Computed values

* titanium disilicide (TiSi2) (space group No. 63), vanadium interstitial: r2SCAN q_Bader(V) 0.22 e, V site moment, m(V) 0 Bohr magnetons, V_rel 25.8 Å^3, shortest V-Si interatomic distance 2.21 Å, shortest V-Ti interatomic distance 2.59 Å